Computed values

r2SCAN gives Ti5TaC6 in C2/m a maximum phonon wavenumber of 765 cm-1, a mean phonon frequency of 437 cm-1, a Debye temperature from the mean lattice vibrational frequency of 839 K, a largest frequency gap in the phonon band structure of 68 cm-1, a zero-point vibrational energy (ZPVE) of 81.3 meV atom⁻¹ and a constant-volume specific heat capacity at 298 K of 0.419 J/(g K).